Relaxed structures from a DFT study of IrCl adsorbed on Al/Ir-terminated IrAl(110) precovered with 3.9 I per nm²

They can include metastable forms and reference structures, such as a clean host or a free molecule. Learned potentials proposed many of the starting structures, and made any amorphous part.

A slab (Al32ClI4Ir33), relaxed in rev-vdW-DF2 with the first 32 atoms held:
70
Lattice="10.4141 0 0 -3.4714 9.8185 0 0 0 25" pbc="T T F"
Ir 0.868 1.227 6
Al 3.471 1.227 6
Ir 6.075 1.227 6
Al 8.678 1.227 6
Al 0 3.682 6
Ir 2.603 3.682 6
Al 5.207 3.682 6
Ir 7.81 3.682 6
Ir -0.868 6.136 6
Al 1.736 6.136 6
Ir 4.339 6.136 6
Al 6.943 6.136 6
Al -1.736 8.591 6
Ir 0.868 8.591 6
Al 3.471 8.591 6
Ir 6.075 8.591 6
Al 0 0 8.126
Ir 2.603 0 8.126
Al 5.207 0 8.126
Ir 7.81 0 8.126
Ir -0.868 2.455 8.126
Al 1.736 2.455 8.126
Ir 4.339 2.455 8.126
Al 6.943 2.455 8.126
Al -1.736 4.909 8.126
Ir 0.868 4.909 8.126
Al 3.471 4.909 8.126
Ir 6.075 4.909 8.126
Ir -2.603 7.364 8.126
Al 0 7.364 8.126
Ir 2.603 7.364 8.126
Al 5.207 7.364 8.126
Ir 0.888 1.205 10.217
Ir 6.074 1.225 10.2
Al 0.004 3.667 10.244
Ir 2.615 3.682 10.194
Al 5.218 3.684 10.223
Ir 7.827 3.671 10.21
Ir -0.866 6.133 10.226
Ir 4.333 6.142 10.231
Ir 6.099 8.567 10.221
Al 3.484 1.208 10.28
Al 8.698 1.216 10.252
Al 1.738 6.144 10.299
Al 6.942 6.128 10.258
Al -1.718 8.582 10.299
Ir 0.881 8.582 10.254
Al 3.483 8.59 10.286
Ir 7.899 0.007 12.255
Ir -0.752 2.42 12.322
Ir 4.439 2.486 12.269
Ir 0.914 4.781 12.289
Ir 6.115 4.812 12.269
Ir -2.552 7.27 12.307
Ir 2.624 0.004 12.361
Al 1.849 2.412 12.377
Al 7.061 2.405 12.427
Al 3.451 4.913 12.413
Al 8.658 4.885 12.44
Ir 2.678 7.332 12.387
Al 5.352 0.099 12.473
Al -0.009 7.22 12.498
Al 5.242 7.336 12.453
Al -3.435 9.791 12.467
Ir 0.86 8.656 14.192
I 4.923 3.839 14.678
I -0.278 3.891 14.678
I 6.814 7.704 14.824
Cl 2.61 0.216 14.884
I 2.8 7.292 15.154

A slab (Al32ClI4Ir33), relaxed in rev-vdW-DF2 with the first 32 atoms held:
70
Lattice="10.4141 0 0 -3.4714 9.8185 0 0 0 25" pbc="T T F"
Ir 0.868 1.227 6
Al 3.471 1.227 6
Ir 6.075 1.227 6
Al 8.678 1.227 6
Al 0 3.682 6
Ir 2.603 3.682 6
Al 5.207 3.682 6
Ir 7.81 3.682 6
Ir -0.868 6.136 6
Al 1.736 6.136 6
Ir 4.339 6.136 6
Al 6.943 6.136 6
Al -1.736 8.591 6
Ir 0.868 8.591 6
Al 3.471 8.591 6
Ir 6.075 8.591 6
Al 0 0 8.126
Ir 2.603 0 8.126
Al 5.207 0 8.126
Ir 7.81 0 8.126
Ir -0.868 2.455 8.126
Al 1.736 2.455 8.126
Ir 4.339 2.455 8.126
Al 6.943 2.455 8.126
Al -1.736 4.909 8.126
Ir 0.868 4.909 8.126
Al 3.471 4.909 8.126
Ir 6.075 4.909 8.126
Ir -2.603 7.364 8.126
Al 0 7.364 8.126
Ir 2.603 7.364 8.126
Al 5.207 7.364 8.126
Ir 0.85 1.246 10.229
Al 3.471 1.243 10.238
Ir 6.079 1.227 10.233
Ir 2.602 3.69 10.221
Ir 7.821 3.674 10.202
Al 1.72 6.136 10.223
Ir 4.317 6.146 10.213
Ir -0.904 6.156 10.211
Ir 0.864 8.599 10.191
Ir 6.06 8.601 10.249
Al 8.671 1.232 10.311
Al -0.009 3.694 10.269
Al 5.204 3.677 10.259
Al 6.92 6.138 10.276
Al -1.759 8.607 10.28
Al 3.475 8.599 10.287
Ir 2.578 0.11 12.267
Ir 4.239 2.463 12.321
Ir 9.46 2.579 12.343
Ir 6.029 4.881 12.258
Ir 0.805 5.018 12.267
Ir 2.468 7.35 12.269
Ir 7.743 0.038 12.381
Al 8.623 4.95 12.446
Ir 7.781 7.366 12.354
Al -0.093 7.454 12.379
Al 1.741 9.772 12.389
Al 0.036 0.109 12.474
Al 1.664 2.548 12.481
Al 6.886 2.492 12.454
Al 3.482 4.868 12.475
Al 5.074 7.256 12.452
Ir 5.982 8.592 14.18
I 3.868 0.93 14.647
I 2.056 6.019 14.681
I 0.055 2.37 14.892
Cl 4.126 9.79 14.876
I 7.895 7.102 15.104

A slab (Al32ClI4Ir33), relaxed in rev-vdW-DF2 with the first 32 atoms held:
70
Lattice="10.4141 0 0 -3.4714 9.8185 0 0 0 25" pbc="T T F"
Ir 0.868 1.227 6
Al 3.471 1.227 6
Ir 6.075 1.227 6
Al 8.678 1.227 6
Al 0 3.682 6
Ir 2.603 3.682 6
Al 5.207 3.682 6
Ir 7.81 3.682 6
Ir -0.868 6.136 6
Al 1.736 6.136 6
Ir 4.339 6.136 6
Al 6.943 6.136 6
Al -1.736 8.591 6
Ir 0.868 8.591 6
Al 3.471 8.591 6
Ir 6.075 8.591 6
Al 0 0 8.126
Ir 2.603 0 8.126
Al 5.207 0 8.126
Ir 7.81 0 8.126
Ir -0.868 2.455 8.126
Al 1.736 2.455 8.126
Ir 4.339 2.455 8.126
Al 6.943 2.455 8.126
Al -1.736 4.909 8.126
Ir 0.868 4.909 8.126
Al 3.471 4.909 8.126
Ir 6.075 4.909 8.126
Ir -2.603 7.364 8.126
Al 0 7.364 8.126
Ir 2.603 7.364 8.126
Al 5.207 7.364 8.126
Ir 0.871 1.227 10.236
Ir 6.054 1.246 10.228
Al 8.676 1.245 10.239
Ir 2.612 3.674 10.202
Ir 7.806 3.693 10.222
Ir -0.892 6.147 10.214
Al 6.926 6.138 10.223
Ir 4.303 6.155 10.207
Ir 0.852 8.6 10.25
Ir 6.068 8.602 10.191
Al 3.462 1.233 10.316
Al -0.002 3.678 10.259
Al 5.196 3.695 10.267
Al 1.713 6.138 10.278
Al -1.734 8.599 10.286
Al 3.445 8.605 10.279
Ir 7.777 0.109 12.267
Ir 9.448 2.462 12.323
Ir 4.254 2.587 12.343
Ir 0.819 4.883 12.258
Ir 6 5.028 12.266
Ir 2.582 7.367 12.347
Ir 7.671 7.356 12.268
Ir 2.534 0.028 12.39
Al 3.406 4.952 12.444
Al 5.116 7.461 12.375
Al 6.942 9.781 12.394
Al 5.218 0.125 12.476
Al 1.678 2.488 12.469
Al 6.871 2.554 12.469
Al 8.689 4.871 12.472
Al -0.14 7.268 12.459
Ir 0.875 8.53 14.189
I 8.99 0.954 14.647
I 7.276 5.998 14.674
I 5.303 2.429 14.881
Cl 2.686 7.261 14.873
I -1.174 9.775 15.139

A slab (Al32ClI4Ir33), relaxed in rev-vdW-DF2 with the first 32 atoms held:
70
Lattice="10.4141 0 0 -3.4714 9.8185 0 0 0 25" pbc="T T F"
Ir 0.868 1.227 6
Al 3.471 1.227 6
Ir 6.075 1.227 6
Al 8.678 1.227 6
Al 0 3.682 6
Ir 2.603 3.682 6
Al 5.207 3.682 6
Ir 7.81 3.682 6
Ir -0.868 6.136 6
Al 1.736 6.136 6
Ir 4.339 6.136 6
Al 6.943 6.136 6
Al -1.736 8.591 6
Ir 0.868 8.591 6
Al 3.471 8.591 6
Ir 6.075 8.591 6
Al 0 0 8.126
Ir 2.603 0 8.126
Al 5.207 0 8.126
Ir 7.81 0 8.126
Ir -0.868 2.455 8.126
Al 1.736 2.455 8.126
Ir 4.339 2.455 8.126
Al 6.943 2.455 8.126
Al -1.736 4.909 8.126
Ir 0.868 4.909 8.126
Al 3.471 4.909 8.126
Ir 6.075 4.909 8.126
Ir -2.603 7.364 8.126
Al 0 7.364 8.126
Ir 2.603 7.364 8.126
Al 5.207 7.364 8.126
Ir 0.87 1.226 10.211
Al 3.476 1.229 10.244
Ir 6.077 1.226 10.221
Al 8.678 1.222 10.244
Ir 2.603 3.684 10.223
Ir 7.802 3.689 10.223
Ir -0.868 6.135 10.205
Ir 4.34 6.136 10.222
Ir 0.878 8.582 10.223
Ir 6.08 8.586 10.223
Al 0.001 3.68 10.281
Al 5.2 3.687 10.283
Al 1.731 6.125 10.264
Al 6.949 6.148 10.266
Al -1.734 8.59 10.284
Al 3.482 8.585 10.284
Ir 7.886 0.013 12.317
Ir 2.61 0.093 12.304
Ir 4.275 2.435 12.316
Ir 9.55 2.356 12.302
Ir 0.886 4.896 12.298
Ir 6.088 4.983 12.339
Ir 2.601 7.282 12.339
Ir -2.599 7.363 12.307
Al 6.853 2.511 12.386
Al -1.684 4.796 12.419
Al 5.177 7.399 12.45
Al -0.041 7.465 12.416
Al 1.834 9.757 12.384
Al 1.671 2.497 12.467
Al 3.512 4.868 12.455
Al -3.396 9.766 12.465
Ir -0.887 6.128 14.351
I 3.89 0.928 14.663
I 8.261 1.536 14.66
I 6.961 5.538 14.838
I 1.678 6.764 14.828
Cl -0.819 5.924 16.695

A slab (Al32ClI4Ir33), relaxed in rev-vdW-DF2 with the first 32 atoms held:
70
Lattice="10.4141 0 0 -3.4714 9.8185 0 0 0 25" pbc="T T F"
Ir 0.868 1.227 6
Al 3.471 1.227 6
Ir 6.075 1.227 6
Al 8.678 1.227 6
Al 0 3.682 6
Ir 2.603 3.682 6
Al 5.207 3.682 6
Ir 7.81 3.682 6
Ir -0.868 6.136 6
Al 1.736 6.136 6
Ir 4.339 6.136 6
Al 6.943 6.136 6
Al -1.736 8.591 6
Ir 0.868 8.591 6
Al 3.471 8.591 6
Ir 6.075 8.591 6
Al 0 0 8.126
Ir 2.603 0 8.126
Al 5.207 0 8.126
Ir 7.81 0 8.126
Ir -0.868 2.455 8.126
Al 1.736 2.455 8.126
Ir 4.339 2.455 8.126
Al 6.943 2.455 8.126
Al -1.736 4.909 8.126
Ir 0.868 4.909 8.126
Al 3.471 4.909 8.126
Ir 6.075 4.909 8.126
Ir -2.603 7.364 8.126
Al 0 7.364 8.126
Ir 2.603 7.364 8.126
Al 5.207 7.364 8.126
Ir 0.891 1.217 10.229
Ir 6.105 1.2 10.211
Al 0.015 3.687 10.238
Ir 2.612 3.683 10.221
Al 5.212 3.666 10.223
Ir 7.819 3.681 10.191
Ir -0.87 6.14 10.233
Ir 4.355 6.119 10.213
Ir 0.857 8.598 10.202
Ir 6.088 8.581 10.249
Al 3.485 1.222 10.269
Al 8.7 1.211 10.28
Al 1.732 6.133 10.259
Al 6.949 6.143 10.287
Al -1.729 8.586 10.311
Al 3.479 8.57 10.276
Ir 4.461 2.432 12.267
Ir -0.757 2.468 12.267
Ir 0.909 4.819 12.321
Ir 6.105 4.778 12.269
Ir 2.591 7.312 12.258
Ir -0.723 9.779 12.343
Al 7.057 2.398 12.378
Al 8.632 4.899 12.389
Ir -2.546 7.314 12.381
Al 1.792 9.781 12.446
Ir 4.349 9.792 12.353
Al 0.09 0.071 12.474
Al 1.847 2.418 12.48
Al 3.429 4.905 12.475
Al 5.149 7.204 12.453
Al 0.054 7.323 12.454
Ir 6.105 8.506 14.18
I -0.414 3.957 14.646
I 4.993 3.941 14.683
I 2.215 0.843 14.892
Cl 7.852 7.155 14.877
I 4.064 9.814 15.103
